{"formula": "Y₈Si₃Te₃Se", "sg": "R3̄m", "xc": "r2SCAN+rVV10", "Te 5p orbital occupancy per atom": 4.5, "occupied Te 5p band centre relative to EF [eV]": -3.91, "Se 4p orbital occupancy per atom": 4.7, "occupied Se 4p band centre relative to EF [eV]": -4.55}
{"formula": "Ge₂P₂S₆", "sg": "P2₁/c", "xc": "DFT-r2SCAN", "Ge 4s orbital occupancy per atom": 1.9, "centroid of the occupied Ge 4s PDOS (E_VBM = 0) [eV]": -6.05, "Ge 4p orbital occupancy per atom": 1.8, "P 3p orbital occupancy per atom": 2.9, "S 3p orbital occupancy per atom": 4.5, "centroid of the occupied S 3p PDOS (E_VBM = 0) [eV]": -2.61}
{"formula": "La₃Ru₂Zn", "sg": "P4/mmm", "xc": "DFT-r2SCAN", "La 5d orbital occupancy per atom": 2.3, "occupied La 5d band centre relative to EF [eV]": -2.04, "La 4f orbital occupancy per atom": 0.2, "occupied La 4f band centre relative to EF [eV]": -1.43, "Ru 4d orbital occupancy per atom": 7.4, "occupied Ru 4d band centre relative to EF [eV]": -1.68}
{"formula": "Co₂CuGa₃", "sg": "P4/mmm", "xc": "DFT-r2SCAN", "Ga 4p orbital occupancy per atom": 2.4, "occupied Ga 4p band centre relative to EF [eV]": -4.65}
{"formula": "Zr3Cu2Al7", "sg": "R-3m", "xc": "DFT-r2SCAN", "Zr 4d orbital occupancy per atom": 3.2, "occupied Zr 4d band centre relative to EF [eV]": -2.10, "Cu 3d orbital occupancy per atom": 9.7, "occupied Cu 3d band centre relative to EF [eV]": -4.44, "Al 3p orbital occupancy per atom": 2.4, "occupied Al 3p band centre relative to EF [eV]": -4.11}
{"formula": "CuCrHfS4", "sg": "P2", "xc": "DFT-r2SCAN", "Cu 3d orbital occupancy per atom": 9.7, "centroid of the occupied Cu 3d PDOS (E_VBM = 0) [eV]": -1.84, "Cr 3d orbital occupancy per atom": 4.7, "centroid of the occupied Cr 3d PDOS (E_VBM = 0) [eV]": -2.55, "Hf 5d orbital occupancy per atom": 2.7, "S 3p orbital occupancy per atom": 4.7}
{"formula": "Y₅Ni", "sg": "C2/m", "xc": "DFT-r2SCAN", "Y 4d orbital occupancy per atom": 2.1, "occupied Y 4d band centre relative to EF [eV]": -1.23, "Ni 3d orbital occupancy per atom": 8.8, "occupied Ni 3d band centre relative to EF [eV]": -2.00}
{"formula": "C₁₆H₁₄O₂", "sg": "P2₁", "xc": "r2SCAN+rVV10", "C 2p orbital occupancy per atom": 2.8, "centroid of the occupied C 2p PDOS (E_VBM = 0) [eV]": -4.43, "H 1s orbital occupancy per atom": 0.7, "centroid of the occupied H 1s PDOS (E_VBM = 0) [eV]": -5.35, "O 2p orbital occupancy per atom": 4.4, "centroid of the occupied O 2p PDOS (E_VBM = 0) [eV]": -3.52}
{"formula": "LaBiMn₂O₆", "sg": "Pmc2₁", "xc": "r2SCAN+U", "La 5d orbital occupancy per atom": 1.2, "centroid of the occupied La 5d PDOS (E_VBM = 0) [eV]": -4.07, "La 4f orbital occupancy per atom": 0.2, "centroid of the occupied La 4f PDOS (E_VBM = 0) [eV]": -3.07, "Bi 6s orbital occupancy per atom": 1.8, "centroid of the occupied Bi 6s PDOS (E_VBM = 0) [eV]": -9.45}
{"formula": "CsMnRhCl₆", "sg": "P312", "xc": "r2SCAN+U+rVV10", "Cl 3p orbital occupancy per atom": 5.5, "centroid of the occupied Cl 3p PDOS (E_VBM = 0) [eV]": -2.68}
{"formula": "La₂PdSn₈", "sg": "P4/mmm", "xc": "DFT-r2SCAN", "La 5d orbital occupancy per atom": 2.3, "occupied La 5d band centre relative to EF [eV]": -3.12, "La 4f orbital occupancy per atom": 0.2, "occupied La 4f band centre relative to EF [eV]": -1.29, "Pd 4d orbital occupancy per atom": 9.3, "occupied Pd 4d band centre relative to EF [eV]": -3.91}
{"formula": "Cr₇Se₈", "sg": "C2/m", "xc": "DFT-r2SCAN", "Cr 3d orbital occupancy per atom": 4.8, "occupied Cr 3d band centre relative to EF [eV]": -2.49, "Se 4p orbital occupancy per atom": 4.7, "occupied Se 4p band centre relative to EF [eV]": -4.12}
{"formula": "Ca3Ni8Pd", "sg": "R-3m", "xc": "DFT-r2SCAN", "Ni 3d orbital occupancy per atom": 8.9, "occupied Ni 3d band centre relative to EF [eV]": -1.80, "Pd 4d orbital occupancy per atom": 9.5, "occupied Pd 4d band centre relative to EF [eV]": -3.37}
{"formula": "Y5GaAl4", "sg": "P4/mmm", "xc": "DFT-r2SCAN", "Y 4d orbital occupancy per atom": 2.2, "occupied Y 4d band centre relative to EF [eV]": -2.19, "Ga 4s orbital occupancy per atom": 1.2, "occupied Ga 4s band centre relative to EF [eV]": -6.55, "Ga 4p orbital occupancy per atom": 2.2, "occupied Ga 4p band centre relative to EF [eV]": -2.22}
{"formula": "FePt5Sb", "sg": "P4/mmm", "xc": "DFT-r2SCAN", "Sb 5p orbital occupancy per atom": 3.3, "occupied Sb 5p band centre relative to EF [eV]": -4.83}
{"formula": "Sr₃VN₃", "sg": "Cmcm", "xc": "DFT-r2SCAN", "V 3d orbital occupancy per atom": 3.5, "centroid of the occupied V 3d PDOS (E_VBM = 0) [eV]": -2.04, "N 2p orbital occupancy per atom": 4.5, "centroid of the occupied N 2p PDOS (E_VBM = 0) [eV]": -2.37}
{"formula": "C7H8O5", "sg": "C2/c", "xc": "r2SCAN+rVV10", "C 2p orbital occupancy per atom": 2.5, "centroid of the occupied C 2p PDOS (E_VBM = 0) [eV]": -5.27, "H 1s orbital occupancy per atom": 0.7, "centroid of the occupied H 1s PDOS (E_VBM = 0) [eV]": -5.02, "O 2p orbital occupancy per atom": 4.5, "centroid of the occupied O 2p PDOS (E_VBM = 0) [eV]": -3.67}
{"formula": "HoAu₄", "sg": "I4/m", "xc": "DFT-r2SCAN", "Ho 5d orbital occupancy per atom": 2.4, "occupied Ho 5d band centre relative to EF [eV]": -3.37, "Au 5d orbital occupancy per atom": 9.7, "occupied Au 5d band centre relative to EF [eV]": -4.65}
{"formula": "MgI₂·2H₂O", "sg": "C2/m", "xc": "r2SCAN+rVV10", "O 2p orbital occupancy per atom": 5.1, "centroid of the occupied O 2p PDOS (E_VBM = 0) [eV]": -5.47, "H 1s orbital occupancy per atom": 0.4, "centroid of the occupied H 1s PDOS (E_VBM = 0) [eV]": -8.14, "I 5p orbital occupancy per atom": 5.7, "centroid of the occupied I 5p PDOS (E_VBM = 0) [eV]": -1.03}
{"formula": "Ag4MgF6", "sg": "P4/mnc", "xc": "DFT-r2SCAN", "Ag 4d orbital occupancy per atom": 9.9, "centroid of the occupied Ag 4d PDOS (E_VBM = 0) [eV]": -1.04, "F 2p orbital occupancy per atom": 5.7, "centroid of the occupied F 2p PDOS (E_VBM = 0) [eV]": -3.53}
{"formula": "Zr₂Fe₂In", "sg": "Cmmm", "xc": "DFT-r2SCAN", "Zr 4d orbital occupancy per atom": 3.1, "occupied Zr 4d band centre relative to EF [eV]": -2.16, "Fe 3d orbital occupancy per atom": 6.8, "occupied Fe 3d band centre relative to EF [eV]": -2.52, "In 5s orbital occupancy per atom": 1.2, "occupied In 5s band centre relative to EF [eV]": -6.04}
{"formula": "BaSnSb", "sg": "P4/nmm", "xc": "r2SCAN+rVV10", "Sb 5s orbital occupancy per atom": 1.7, "occupied Sb 5s band centre relative to EF [eV]": -8.57, "Sb 5p orbital occupancy per atom": 4.3, "occupied Sb 5p band centre relative to EF [eV]": -1.58}
{"formula": "MnGa₂MoO₈", "sg": "Cmmm", "xc": "r2SCAN+U", "Mn 3d orbital occupancy per atom": 4.8, "centroid of the occupied Mn 3d PDOS (E_VBM = 0) [eV]": -4.22, "Ga 4s orbital occupancy per atom": 0.5, "centroid of the occupied Ga 4s PDOS (E_VBM = 0) [eV]": -6.13, "Ga 4p orbital occupancy per atom": 0.7, "centroid of the occupied Ga 4p PDOS (E_VBM = 0) [eV]": -4.18}
{"formula": "Eu₇Cl₂F₁₂", "sg": "P6̄", "xc": "DFT-r2SCAN", "F 2p orbital occupancy per atom": 5.5, "centroid of the occupied F 2p PDOS (E_VBM = 0) [eV]": -7.72}
{"formula": "NiS₆F₂", "sg": "C2/m", "xc": "r2SCAN+rVV10", "Ni 3d orbital occupancy per atom": 8.3, "centroid of the occupied Ni 3d PDOS (E_VBM = 0) [eV]": -2.73, "S 3p orbital occupancy per atom": 3.7, "centroid of the occupied S 3p PDOS (E_VBM = 0) [eV]": -3.88, "F 2p orbital occupancy per atom": 5.7, "centroid of the occupied F 2p PDOS (E_VBM = 0) [eV]": -3.83}
{"formula": "Gd₃YAl₄O₁₂", "sg": "Pm", "xc": "DFT-r2SCAN", "Al 3p orbital occupancy per atom": 0.7, "centroid of the occupied Al 3p PDOS (E_VBM = 0) [eV]": -3.73, "O 2p orbital occupancy per atom": 5.0, "centroid of the occupied O 2p PDOS (E_VBM = 0) [eV]": -2.09}
{"formula": "La₂NIBr₂", "sg": "C2/m", "xc": "r2SCAN+rVV10", "La 5d orbital occupancy per atom": 1.6, "centroid of the occupied La 5d PDOS (E_VBM = 0) [eV]": -2.02, "La 4f orbital occupancy per atom": 0.2, "centroid of the occupied La 4f PDOS (E_VBM = 0) [eV]": -1.05, "N 2p orbital occupancy per atom": 3.9, "centroid of the occupied N 2p PDOS (E_VBM = 0) [eV]": -0.77}
{"formula": "Zr₄CoGa₁₂", "sg": "Im3̄m", "xc": "DFT-r2SCAN", "Ga 4p orbital occupancy per atom": 2.1, "occupied Ga 4p band centre relative to EF [eV]": -4.32}
{"formula": "BaCoN₃", "sg": "Cmcm", "xc": "DFT-r2SCAN", "Ba 5p orbital occupancy per atom": 6.0, "occupied Ba 5p band centre relative to EF [eV]": -13.49, "Co 3d orbital occupancy per atom": 7.4, "occupied Co 3d band centre relative to EF [eV]": -2.86, "N 2p orbital occupancy per atom": 3.6, "occupied N 2p band centre relative to EF [eV]": -5.50}
{"formula": "Na₃Er₂BiS₆", "sg": "C2/m", "xc": "DFT-r2SCAN", "Er 5d orbital occupancy per atom": 1.8, "Bi 6s orbital occupancy per atom": 2.0, "centroid of the occupied Bi 6s PDOS (E_VBM = 0) [eV]": -9.35, "Bi 6p orbital occupancy per atom": 2.1, "S 3p orbital occupancy per atom": 4.9, "centroid of the occupied S 3p PDOS (E_VBM = 0) [eV]": -1.74}
{"formula": "NiCuSb4", "sg": "P21/c", "xc": "DFT-r2SCAN", "Sb 5p orbital occupancy per atom": 3.3, "occupied Sb 5p band centre relative to EF [eV]": -3.25}
{"formula": "Mg₃Ir₂Ga₇", "sg": "C2/c", "xc": "DFT-r2SCAN", "Ir 5d orbital occupancy per atom": 8.2, "occupied Ir 5d band centre relative to EF [eV]": -3.37, "Ga 4s orbital occupancy per atom": 1.2, "occupied Ga 4s band centre relative to EF [eV]": -6.75, "Ga 4p orbital occupancy per atom": 2.3, "occupied Ga 4p band centre relative to EF [eV]": -3.84}